We ran r2SCAN0 on Na$_2$SiSeO$_6$ (R3, #146) (+0.75% biaxial strain parallel to (11-20)) and found that its volume is 10.3 Å³ per atom.
When In2Ga2N3Sb (Amm2) is calculated with MN15-L (remark: doubtful), the density of states within about 0.2 eV of the Fermi level is 0.148 states/eV per atom.
We ran HSE on SnGe5 (Imm2) (+4.5% biaxial strain in the (010) plane, other dimensions held) and found that its energy relative to the unstrained cell is 45.70 meV/atom and its mean in-plane stress, positive in tension is 5.923 GPa.
We ran evGW0@r2SCAN on Zn$_3$MgSeTe$_3$ (R3m, #160) and found that its calculated smallest direct gap is 2.754 eV.
When CuZrGeSi (P4/nmm, #129) is calculated with GGA-PBEsol (remark: without LO-TO splitting), the highest zone-center phonon frequency is 355 cm⁻¹.
When ZnPt$_2$ScLa (I-4m2, #119) (+3% biaxial strain parallel to (001)) is calculated with GGA-PBEsol (remark: without LO-TO splitting), the highest zone-center phonon frequency is 244 cm⁻¹.
We ran AM05 on InPd$_6$Hf (P4/mmm, #123) and found that its volume is 15.5 Å³ per atom.
When NiRuNbW (P-1, #2) is calculated with LDA, the calculated band gap is 0.00 eV.
When PdPt2As2 (R-3m) is calculated with TPSS, the density of states within about 0.2 eV of the Fermi level is 0.410 states/eV per atom.
When HfMg$_2$O$_4$ (C2/m, #12) (ε$_{biax}$ = -2.25% in the (100) plane, all other strains zero) is calculated with SevenNet-l3i5 (machine-learned potential), the energy relative to the unstrained cell is 13.64 meV/atom and the mean in-plane stress, positive in tension is -7.735 GPa.
When CuCdOS (P4/nmm, #129) is calculated with r²SCAN, the formation energy is -0.60 eV per atom.
When InGa4As2Sb3 (R3m) (-0.75% uniaxial strain along [0001]) is calculated with GGA-PBEsol, the volume is 27.2 Å³ per atom.
We ran r²SCAN on Ba2Pt2ZnCd (C2/m) and found that its density is 8.494 g/cm³, its mean distance to the nearest neighbour is 2.858 Å, its lattice constant a is 19.80 Å, its lattice constant b is 4.516 Å, its lattice constant c is 8.065 Å and its β of the conventional cell is 114.0 °.
When LaYCu2Al6 (Amm2) (on the lattice of LaYCu2In6) is calculated with GGA-PBEsol, the density of states within about 0.2 eV of the Fermi level is 0.295 states/eV per atom.
When ZnCd$_2$Mg (Fm-3m, #225) is calculated with PET-OMAD-S (machine-learned potential), the lowest optical phonon at the zone centre (negative if imaginary) is 89.14 cm⁻¹.
When ZrHfSSe$_3$ (P1, #1) is calculated with HSE06+D3(BJ), the calculated band gap is 1.18 eV.